Simulation summary

We ran revPBE on the (111) surface plane of CoCu$_3$ [No. 221] (4.1 Å film) and found that its magnetic moment is 0.45 Bohr magnetons per atom.

We ran LDA on the (100) surface of Cu2Sb-type MnAlGe [P4/nmm] (9.6 Å film) and found that its magnetic moment is 0.80 Bohr magnetons per atom.

We ran revTPSS on MnFeSb [P-62m] and found that its magnetic moment is 1.65 Bohr magnetons per atom.

When a nanosheet of beta-H$_2$CoO$_2$ (1 layer) is calculated with r²SCAN+rVV10, the magnetic moment is 0.60 Bohr magnetons per atom.

When the (11-20) surface plane of NiAs-type CrTe (6.1 Å film) is calculated with r2SCAN, the magnetic moment is 2.00 Bohr magnetons per atom.

When a nanosheet of SnGeRhVTe$_6$ is calculated with r2SCAN, the magnetic moment is 0.20 Bohr magnetons per atom.

When the (10-10) surface plane of NiFe [No. 166] (4.3 Å film) is calculated with PBE, the magnetic moment is 1.78 Bohr magnetons per atom.

When the (110) surface plane of D03 Fe$_3$Ga (8.0 Å film) is calculated with PBEsol, the magnetic moment is 1.66 Bohr magnetons per atom.

When VO2(B) [C2/m] is calculated with revPBE, the magnetic moment is 0.33 Bohr magnetons per atom.

We ran LDA on a nanosheet of HfVS$_4$ [No. 10] (2 layers) and found that its magnetic moment is 0.13 Bohr magnetons per atom.

We ran HSE06 on Li$_2$CoTiO$_4$ [No. 12] and found that its magnetic moment is 0.38 Bohr magnetons per atom.

We ran PBEsol on the (110) surface plane of VAu$_4$ [No. 87] (4.5 Å film) and found that its magnetic moment is 0.45 Bohr magnetons per atom.